Calculated properties

Cu2NaTe4V (No. 111); PBE0; calculated E_g 1.86 eV
S2Sc2Te (No. 71), +3% (001) biaxial strain; GW (G0W0 from r²SCAN); calculated E_g 2.32 eV
S2Se5TeZr4 (No. 156), biaxially strained by -1.5% in the (0001) plane, cell otherwise fixed; HSE06+D3(BJ); calculated E_g 0.00 eV
Mo5TaW4 (No. 123); HSE06; calculated E_g 0.00 eV
CuIr3Si4Ti2 (No. 115); r²SCAN; calculated E_g 0.00 eV
AlAs4Ga5N2 (No. 8), -1.5% [001] uniaxial strain; LDA; calculated E_g 0.00 eV
Ge2Ta2W (No. 127), +3% (001) biaxial strain; HSE06; calculated E_g 0.00 eV
ClSbSe (No. 11); HISS+SOC; calculated E_g 1.45 eV
Sb2SnTe4 (No. 166), [1-100] axis strained by +1.5%, remaining dimensions unchanged; evGW0@r²SCAN; calculated E_g 0.42 eV
Ta3NbSn2O12 (P1); HSE06; calculated E_g 2.93 eV
Ga2In4Se3Te3 (No. 156); HSE06+D3; calculated E_g 1.01 eV
O5Tl4W (No. 79); DD-PBE0; calculated E_g 2.70 eV